rhombohedral Al<sub>3</sub>CrO<sub>6</sub> in R3, no. 146 (under 1.5 GPa pressure) was studied in hybrid DFT (HSE06), where its calculated VBM–CBM gap equals 5.38 eV.
Within HSE06@PBE, a 2D sheet of In<sub>2</sub>TeSe is found to have a calculated VBM–CBM gap of 1.78 eV.
cubic GeHfO<sub>3</sub> in Pm-3m, no. 221 was studied in hybrid DFT (HSE06), where its calculated VBM–CBM gap equals 2.61 eV.
Within DFT (r2SCAN), monoclinic Nb<sub>3</sub>HfO<sub>8</sub> in C2/m, no. 12 is found to have a calculated VBM–CBM gap of 0.00 eV.